formula, method, result
a single Mg adatom on bare InAs(110), r2SCAN+rVV10, "nearest-neighbor As distance at the saddle point of the minimum-barrier hop 2.66 angstrom; adatom height at the transition state of the easiest hop, relative to the clean surface's outermost atom 0.52 angstrom; net atomic charge from Bader analysis at the saddle of the easiest hop 1.08 e; unsigned Hirshfeld spin moment of the adatom in the transition state for the easiest hop 0.06 Bohr magnetons"
"Bi/GaAs(110) (single adatom, bare surface)", r2SCAN+rVV10, "nearest-neighbor As distance at the lowest-energy site 2.85 angstrom; adsorption height at the most stable site, measured from the clean surface's topmost atom 1.12 angstrom; Bader charge at the most stable site 0.16 e; adatom spin moment magnitude (Hirshfeld) at the preferred adsorption site 0.58 Bohr magnetons"